Computed values

According to DFT-LDA, Si(Al) (next to 8 Al and 4 Cu) in Cu₂Al₅ (space group #2) (1 in 25) has a density of states within about 0.4 eV of the Fermi energy of 0.328 states/eV per atom.

At the GGA-PBE level, a (112̄0)-oriented surface of trigonal LiNbO₃ (5.2 Å film) shows an ionization potential (IP) of 6.3 eV.

At the r²SCAN+D4 level, a (100)-oriented surface of SrCu₂Sb₂ (space group #129) (4.5 Å film) (remark: doubtful: it includes the strain energy of another functional's geometry) shows a surface formation energy of 0.7 J m⁻².

According to HSE, a thin (101̄0)-oriented layer of ZnTe (about 11 Å thick, with Se for the outermost Te) has a calculated smallest valence-to-conduction band gap at the same k-point of 2.516 eV.

At the DFT-LDA level, a (101̄0)-oriented surface of wurtzite GaSb (space group #186) (14.9 Å film) (remark: doubtful: it includes the strain energy of another functional's geometry) shows a surface formation energy of 0.6 J m⁻².

According to DFT-LDA, PdPtSTe (space group #160) (remark: doubtful: it includes the strain energy of another functional's geometry) has an enthalpy of formation of -0.3 eV per atom.

At the HSE level, GeSc₂SeTe₃ (space group #44) (remark: doubtful) shows a calculated widest DOS gap near the Fermi level E_F of 0.898 eV and a calculated energy separation between the highest filled and lowest empty states of 0.898 eV.

At the r²SCAN level, Va(O)⁰ in ScAlO₃ (space group #161) (70-atom cell) shows an average outward relaxation of the first-neighbor shell around the defect of -0.013 angstrom and a largest displacement of a host atom of 0.051 angstrom.

According to GGA-PBEsol, a (100)-oriented surface of NbS₂ (space group #136) (12.0 Å film) has a calculated bandgap of 0.0 eV. Measurements on bulk NbS2 (2H, P63/mmc) find a band gap of 0 eV (a metal, no gap).

At the CHGNet 0.3.0 (machine-learned potential) level, a (110)-oriented surface of AlN (space group #216) (20.1 Å film) shows a surface formation energy of 1.6 J m⁻².

At the GGA-PBEsol level, CaHgP (space group #189) shows a D_calc of 6.867 g/cm³, a mean nearest-neighbour distance of 2.864 angstrom, a lattice parameter a of 7.429 angstrom, a c of 4.123 angstrom and an average distance d_avg from P to the 9 nearest atoms of 2.940 angstrom.

At the r²SCAN level, ilmenite-type MgSnO₃ (space group #148) shows a V/N of 11 Å³/atom.

According to PBE+D3, Liᵢ⁰ in ordered InAl₀.₅Ga₀.₅O₃ (space group #146) (40-atom cell, from the pure elements) (remark: doubtful: it includes the strain energy of another functional's geometry) has an energy of formation of -0.4 eV.

According to SevenNet-l3i5 (machine-learned potential), SbVSe4 (space group Imma) has an enthalpy of formation of -0.4 eV per atom.

According to MACE-MPA-0 (machine-learned potential), ordered NiGe₀.₅Si₀.₅ (space group #31) (remark: without LO-TO splitting) has a highest Γ-point phonon frequency of 355 cm-1.

At the AM05 level, a (001)-oriented surface of theta-Al₂O₃ (space group #12) (10.9 Å film) (remark: doubtful: it includes the strain energy of another functional's geometry) shows a surface formation energy of 1.5 J m⁻². Measurements on Al2O3 (phase not stated) find a mean surface energy of 0.905 J/m² (face).